Simulation summary

## monoclinic BaMg₂Al₂ (Cm, No. 8), Si on the Al site (SiAl) (next to 3 Al and 3 Mg), 1 in 12
PBE results
mean density of states in a window of roughly ±0.4 eV centred on E_F: 0.527 states/eV per atom

## (010) orthorhombic HfTiN surface (Cmmm, No. 65), 15.0 Å film
PBEsol results
mean NN distance: 2.115 Å
separation of the film's two opposite outermost atomic planes: 14.06 Å
shortest interatomic distance: 2.068 Å

## (112̄0) trigonal In₃GaN₃As surface (P3m1, No. 156), 3.6 Å film
revPBE+D3(BJ) results
remark: doubtful: it includes the strain energy of another functional's geometry
E_surf: 0.79 J m⁻²

## (112̄0) rhombohedral KNdTe₂ surface (R3̄m, No. 166), 4.6 Å film
PBEsol results
net magnetic moment μ: 0.75 μB/atom

## GaBSb2 (P3m1), (11-20) surface, 7.9 Å film
optB88-vdW results
EA: 4.28 eV

## B20 NiSi
PBE results
lattice parameter a: 4.518 Å
ρ: 6.250 g/cm3
mean NN distance: 2.365 Å
shortest interatomic distance: 2.365 Å
lab value: NiSi (Pnma): density = 5.93 g/cm³

## hexagonal TaSi₂
PBEsol results
ΔH_f: -0.58 eV/atom
lab value: formation enthalpy = -28 kcal/mol (approximate value)

## (001) Si-III surface, 10.0 Å film, hydrogen-capped
HSE06 results
EA: 3.67 eV

## GaSe (P63/mmc), (11-20) surface, 3.8 Å film
PBE+SOC results
calculated band gap: 0.00 eV
lab value: bulk GaSe (phase not stated): band gap = 2.0 eV (approximate value)

## monoclinic AlGa₂Nb₃N₈ (Pm, No. 6)
LDA results
calculated band gap: 0.45 eV

## monoclinic W₂Mo₂Se₇Te (Pm, No. 6), neutral Te-on-Se antisite defect (TeSe) (site 6 of 7), 24-atom cell, from the pure elements
PET-OMat-S (machine-learned potential) results
remark: doubtful: it includes the strain energy of another functional's geometry
formation energy: 0.98 eV

## cubic Na₃CuI₄ (P4̄3m, No. 215)
r²SCAN results
V/N: 39.4 Å3/atom

## (100) orthorhombic Ag₂CuSn surface (Pmn2₁, No. 31), 4.6 Å film
PBEsol results
E_vac − E_F: 4.44 eV

## rhombohedral BiSbSTe₂ (R3m, No. 160)
LDA (VWN) results
electron effective mass: 0.22 m_0

## rhombohedral PbSnSTe (R3m, No. 160)
PBEsol results
lowest zone-center optical phonon frequency (negative if imaginary): 35.31 cm^-1

## monoclinic PtNiCu₂ (Cm, No. 8)
BLYP results
remark: doubtful
net magnetic moment μ: 0.00 μB/atom

## soda niter (NaNO₃)
HSE06 results
calculated band gap: 5.02 eV

## rhombohedral BiSb₇Te₁₂ (R3m, No. 160), 2D sheet, 2 layers
HSE03 results
calculated direct gap E_g,dir: 0.586 eV

## (112̄0) rhombohedral AlInO₃ surface (R3c, No. 161), 5.2 Å film
WC results
remark: doubtful: it includes the strain energy of another functional's geometry
E_surf: 1.38 J m⁻²

## CuAu-I-type NiMn
WC results
mean density of states in a window of roughly ±0.4 eV centred on E_F: 0.729 states/eV per atom
spin polarization around the Fermi energy: -38.68 %
largest on-site spin moment: 3.473 Bohr magnetons

## orthorhombic Ge₃Si₃N₈ (Imm2, No. 44), Al on the Ge site (AlGe) (4-fold site), 1 in 6
SCAN results
remark: doubtful: it includes the strain energy of another functional's geometry
substitutional energy: -1.14 eV

## (001) monoclinic YNbO₄ surface (P2/c, No. 13), 10.5 Å film
HSE06@PBE results
calculated band gap: 5.53 eV
lab value: bulk YNbO4 (C2/c): optical gap = 4.1 eV (absorbance spectrum)

## monoclinic Li₂GeSeS₂ (Cc, No. 9)
AM05 results
harmonic average of the effective mass of holes over crystal directions: 1.383 m_0

## BiPd (P63/mmc), (11-20) surface, 8.5 Å film
rVV10 results
remark: doubtful: it includes the strain energy of another functional's geometry
E_surf: 0.91 J m⁻²